CCCHCC adsorbed on CoAl(110) exposing both Al and Co atoms by rev-vdW-DF2 → net charge of the adsorbed species by Bader analysis -2.12 e, adsorption-induced work function shift Δφ for a surface area of 0.91 nm² per adsorbate -0.31 eV, highest harmonic wavenumber of the adsorbate 3030 cm⁻¹
non-crystalline In-Zn oxide of metal composition In:Zn = 1:3, Zn atom (neighbours O at 1.93, 1.98 and 2.00 Å; H at 1.69 Å; nearest metal Zn at 2.83 Å; 1.69 Å from the defect) at an O vacancy holding one H (charge +1; as H on metal; the missing O was bonded to 1 In and 3 Zn; nearest metals Zn at 1.9 Å, Zn at 2.0 Å, In at 2.3 Å, Zn at 2.4 Å and Zn at 3.1 Å) by LAK on r²SCAN geometries (remark: such values missed their lab check; a learned potential made the glass) → ⁶⁷Zn C_Q 9.5 MHz, quadrupolar asymmetry parameter η$_{Q}$ 0.43